First-principles data

ωB97M-V/C-PCM//B3LYP-D4 gives the wet-etch step in which HF in water breaks the In-As bond of the InAs cluster model In(OH)₂(H₂O)-AsH₂ (no further explicit waters, etchant at 1 mol/L, a path on which the metal first binds the new group) (remark: this method missed its lab check; the metal has fewer neighbors than in many solids, so may react far more easily than its film; the metal may hold too few waters; ωB97M-V's barriers on metals are below measured ones) a maximum Gibbs energy rise from the reactants or any on- or off-path minimum to a later transition state at 25 °C of 147.3 kJ/mol and a log10 of the pseudo-first-order Eyring rate constant per bond in s⁻¹ at 25 °C and 1 mol/L etchant of -13.0.

ωB97M-V/SMD//B3LYP-D4 predicts that In–N bond cleavage in In(OH)₂(H₂O)-NHIn(OH)₂(H₂O) (a cluster model of InN) by HF₂⁻ in aqueous solution (3 further explicit waters, etchant at 1 mol/L, an alternative to the lowest path found, a path on which the metal first binds the new group) (remark: this method missed its lab check; the metal has fewer neighbors than in many solids, so may react far more easily than its film; the metal may hold too few waters; ωB97M-V's barriers on metals are below measured ones; forms with a further bridge, which can be much lower, were left out) has a largest free energy barrier at 25 °C measured from the reactants or any preceding minimum of 65.2 kJ/mol.

LC-ωPBE-D3(BJ)/SMD//B3LYP-D4 predicts that the aqueous cleavage of the Si-N bond of Si(SiH3)(NH2)2-NHSiH3 (a cluster model of silicon-rich nitride) by water (helped by H3PO4) (3 further explicit waters, etchant at 1 mol/L, associative path) (remark: this method missed its lab check; probably overstates the barrier, as another protonated group would leave first; another of the molecules may react from a side branch more easily; ωB97M-V's Si-N barriers are far below those from measured etch rates) has a largest free energy barrier at 25 °C measured from the reactants or any preceding minimum of 39.5 kJ/mol and a log10 of the pseudo-first-order Eyring rate constant per bond in s⁻¹ at 25 °C and 1 mol/L etchant of 5.9.

PBE0-D3(BJ)/SMD//B3LYP-D4 predicts that the aqueous reaction between the F⁻ anion and SiF₃-C(SiH₃)₃ (a cluster analogue of SiC or SiCO) that breaks the Si–C linkage (3 further explicit waters, etchant at 1 mol/L, associative path) (remark: this method missed its lab check; rough, as its top isn't a saddle) has a largest free energy barrier at 25 °C measured from the reactants or any preceding minimum of 89.8 kJ/mol and a log10 of the pseudo-first-order Eyring rate constant per bond in s⁻¹ at 25 °C and 1 mol/L etchant of -2.9.

ωB97M-V/SMD//B3LYP-D4 predicts that the Si–H bond of SiH₂(GeH₃)–H, a SiGe cluster model, cleaved by OH⁻ with N(CH₃)₄⁺ in water (3 further explicit waters, etchant at 1 mol/L, its parts already together, an alternative to the lowest path found, associative path) (remark: this method missed its lab check) has a largest free energy barrier at 25 °C measured from the reactants or any preceding minimum of 71.3 kJ/mol.

PBE0-D3(BJ)/SMD//B3LYP-D4 gives the aqueous cleavage of the Hf-O bond of Hf(OH)3-OY(OH)2(H2O) (a cluster model of doped or mixed HfO2) by H2O2 (keeping its O-O bond) (3 further explicit waters, etchant at 1 mol/L, an alternative to the lowest path found, a path on which the metal first binds the new group) (remark: this method missed its lab check; the metal has fewer neighbors than in many solids, so may react far more easily than its film; the metal may hold too few waters; ωB97M-V's barriers on metals are below measured ones; forms with a further bridge, which can be much lower, were left out) a largest free energy barrier at 25 °C measured from the reactants or any preceding minimum of 59.0 kJ/mol.

LC-ωPBE-D3(BJ)/SMD//B3LYP-D4 gives the aqueous cleavage of the Si-Si bond of SiH2F-SiH3 (a cluster model of silicon) by F⁻ with NH4⁺ (3 further explicit waters, etchant at 1 mol/L, its parts already together, an alternative to the lowest path found, associative path) (remark: this method missed its lab check; rough, as a constrained structure stands in for a saddle) a largest free energy barrier at 25 °C measured from the reactants or any preceding minimum of 82.0 kJ/mol.

r2SCAN-D4/SMD//B3LYP-D4 gives Si–O bond cleavage in Si(OSiH₃)(OH)₂-OSiH₃ (a cluster model of SiO₂) by OH⁻ in aqueous solution (2 further explicit waters, etchant at 1 mol/L, associative path) (remark: this method missed its lab check) a largest free energy barrier at 25 °C measured from the reactants or any preceding minimum of 54.7 kJ/mol and a log10 of the pseudo-first-order Eyring rate constant per bond in s⁻¹ at 25 °C and 1 mol/L etchant of 3.2.

LC-ωPBE-D3(BJ)/SMD//B3LYP-D4 gives the cleavage of the Si–N bond of the silicon nitride cluster model Si(NHSiH₃)₂F-NHSiH₃ by HCl in aqueous solution (3 further explicit waters, etchant at 1 mol/L, its parts already together, associative path) (remark: this method missed its lab check; ωB97M-V's Si-N barriers are far below those from measured etch rates) a largest free energy barrier at 25 °C measured from the reactants or any preceding minimum of 53.6 kJ/mol and a log10 of the pseudo-first-order Eyring rate constant per bond in s⁻¹ at 25 °C and 1 mol/L preassociated etchant of 3.4.

r2SCAN-D4/SMD//B3LYP-D4 gives the aqueous cleavage of the Si-O bond of SiF3-OSi(OH)3 (a cluster model of SiO2) by water (helped by acetic acid) (3 further explicit waters, etchant at 1 mol/L, associative path) (remark: this method missed its lab check; a lower path may exist) a largest free energy barrier at 25 °C measured from the reactants or any preceding minimum of 30.9 kJ/mol and a log10 of the pseudo-first-order Eyring rate constant per bond in s⁻¹ at 25 °C and 1 mol/L etchant of 7.4.

r2SCAN-D4/SMD//B3LYP-D4 gives the aqueous cleavage of the Si-N bond of Si(NHSiH₃)₂(OH)-NHSiH₃ (a cluster model of silicon nitride) by acetic acid (3 further explicit waters, etchant at 1 mol/L, an alternative to the lowest path found, associative path) (remark: this method missed its lab check; ωB97M-V's Si-N barriers are far below those from measured etch rates) a largest free energy barrier at 25 °C measured from the reactants or any preceding minimum of 55.5 kJ/mol.

ωB97M-V/C-PCM//B3LYP-D4 gives the aqueous cleavage of the Si-Si bond of Si(OH)3-SiH2CH3 (a cluster model of carbon-doped silicon) by HF (3 further explicit waters, etchant at 1 mol/L, an alternative to the lowest path found, associative path) (remark: this method missed its lab check) a largest free energy barrier at 25 °C measured from the reactants or any preceding minimum of 129.4 kJ/mol.

r2SCAN-D4/SMD//B3LYP-D4 predicts that Si–Ge bond oxidation in SiH₂(GeH₃)-GeH₃ (SiGe cluster model) by aqueous Br₂ (3 further explicit waters, etchant at 1 mol/L, one-step oxidation) (remark: this method missed its lab check; ωB97M-V's barriers for Ge and SiGe are far above those from measured etch rates) has a largest free energy barrier at 25 °C measured from the reactants or any preceding minimum of 65.2 kJ/mol and a log10 of the pseudo-first-order Eyring rate constant per bond in s⁻¹ at 25 °C and 1 mol/L etchant of 1.4.

LC-ωPBE-D3(BJ)/SMD//B3LYP-D4 gives the reaction Zr(OH)₃-OZr(OH)₃ + HO₂⁻ (aq, Zr-O cleavage, anion O-O bond kept, ZrO₂ cluster model) (3 further explicit waters, etchant at 1 mol/L, a path on which the metal first binds the new group) (remark: this method missed its lab check; the metal has fewer neighbors than in many solids, so may react far more easily than its film; the metal may hold too few waters; ωB97M-V's barriers on metals are below measured ones; forms with a further bridge, which can be much lower, were left out) a largest free energy barrier at 25 °C measured from the reactants or any preceding minimum of 40.7 kJ/mol and a log10 of the pseudo-first-order Eyring rate constant per bond in s⁻¹ at 25 °C and 1 mol/L etchant of 5.7.

r2SCAN-D4/SMD//B3LYP-D4 gives the wet-etch step in which HF in water breaks the W-O bond of the WO₃ cluster model WO₂(OH)-OWO₂OH (6 further explicit waters, etchant at 1 mol/L, an alternative to the lowest path found, a path on which the metal first binds the new group) (remark: this method missed its lab check; the vibrations don't confirm a saddle; the metal has fewer neighbors than in many solids, so may react far more easily than its film; the metal may hold too few waters; ωB97M-V's barriers on metals are below measured ones; forms with a further bridge, which can be much lower, were left out) a largest free energy barrier at 25 °C measured from the reactants or any preceding minimum of 65.9 kJ/mol.

PBE0-D3(BJ)/SMD//B3LYP-D4 gives the wet-etch step in which HCl in water breaks the Ge-O bond of the GeO cluster model Ge(OH)-OGeOH (3 further explicit waters, etchant at 1 mol/L, its parts already together, an alternative to the lowest path found, associative path) (remark: this method missed its lab check; rough, as a constrained structure stands in for a saddle) a largest free energy barrier at 25 °C measured from the reactants or any preceding minimum of 28.3 kJ/mol.

LC-ωPBE-D3(BJ)/SMD//B3LYP-D4 gives Zr–O bond cleavage in Zr(OH)₃-OZr(OH)₃ (a cluster model of ZrO₂) by HF₂⁻ in aqueous solution (no further explicit waters, etchant at 1 mol/L, a path on which the metal first binds the new group) (remark: this method missed its lab check; the metal has fewer neighbors than in many solids, so may react far more easily than its film; the metal may hold too few waters; with so few waters the barrier may be far off; ωB97M-V's barriers on metals are below measured ones; forms with a further bridge, which can be much lower, were left out) a largest free energy barrier at 25 °C measured from the reactants or any preceding minimum of 66.2 kJ/mol and a log10 of the pseudo-first-order Eyring rate constant per bond in s⁻¹ at 25 °C and 1 mol/L etchant of 1.2.

ωB97M-V/SMD//B3LYP-D4 predicts that the aqueous oxidation of the Si-H bond of Si(OH)3-H by H2O2 with HCl (3 further explicit waters, etchant at 1 mol/L, its parts already together, multistep oxidation) (remark: this method missed its lab check) has a largest free energy barrier at 25 °C measured from the reactants or any preceding minimum of 111.8 kJ/mol and a log10 of the pseudo-first-order Eyring rate constant per bond in s⁻¹ at 25 °C and 1 mol/L preassociated etchant of -6.8.

DLPNO-CCSD(T)/CBS//B3LYP-D4 plus ωB97M-V/SMD solvation predicts that the wet-etch step in which liquid water breaks the Si-H bond of the silicon model cluster SiH(SiH₃)(OH)-H (3 further explicit waters, in pure water, associative path) (remark: this method missed its lab check) has a largest free energy barrier at 25 °C measured from the reactants or any preceding minimum of 114.7 kJ/mol and a log10(k_Eyring/s⁻¹) per bond at 25 °C in pure water of -7.3.

PBE0-D3(BJ)/SMD//B3LYP-D4 predicts that aqueous acid attack by H₃O⁺ on cluster-modeled SiGe (SiH(OH)₂-GeH₃) with hydrolytic Si-Ge bond rupture (3 further explicit waters, etchant at 1 mol/L, an alternative to the lowest path found, associative path) (remark: this method missed its lab check; a structure keeps a stray imaginary mode; probably too high, as the hydronium must stay beside the bond; ωB97M-V's barriers for Ge and SiGe are far above those from measured etch rates) has a largest free energy barrier at 25 °C measured from the reactants or any preceding minimum of 130.6 kJ/mol.

ωB97M-V/C-PCM//B3LYP-D4 gives the reaction Si(OSiH₃)₃-OSiH₃ + HO₂⁻ (aq, Si-O cleavage, anion O-O bond kept, SiO₂ cluster model) (3 further explicit waters, etchant at 1 mol/L, associative path) (remark: this method missed its lab check) a largest free energy barrier at 25 °C measured from the reactants or any preceding minimum of 52.2 kJ/mol and a log10 of the pseudo-first-order Eyring rate constant per bond in s⁻¹ at 25 °C and 1 mol/L etchant of 3.6.

ωB97M-V/C-PCM//B3LYP-D4 predicts that the aqueous oxidation of the Ge-Ge bond of Ge(OH)3-GeH3 (a cluster model of germanium) by H2O2 with HCl (3 further explicit waters, etchant at 1 mol/L, its parts already together, a second alternative to the lowest path found, multistep oxidation) (remark: this method missed its lab check; rough, as a constrained structure stands in for a saddle; probably too high, as this functional overestimates saddles with a long O-O bond; ωB97M-V's barriers for Ge and SiGe are far above those from measured etch rates) has a largest free energy barrier at 25 °C measured from the reactants or any preceding minimum of 118.6 kJ/mol.

ωB97M-V/SMD//B3LYP-D4 gives the aqueous SiF₃-OSiH₃ + F⁻ reaction (Si–O cleavage, SiO₂ cluster model) (4 further explicit waters, etchant at 1 mol/L, associative path) (remark: this method missed its lab check) a largest free energy barrier at 25 °C measured from the reactants or any preceding minimum of 33.9 kJ/mol and a log10 of the pseudo-first-order Eyring rate constant per bond in s⁻¹ at 25 °C and 1 mol/L etchant of 6.9.

DLPNO-CCSD(T)/CBS//B3LYP-D4 plus ωB97M-V/SMD solvation gives Si–Sn bond oxidation in SiH₂(OH)-SnH₃ (SiGeSn cluster model) by aqueous H₂O₂ (3 further explicit waters, etchant at 1 mol/L, an alternative to the lowest path found, multistep oxidation) (remark: this method missed its lab check) a largest free energy barrier at 25 °C measured from the reactants or any preceding minimum of 88.0 kJ/mol.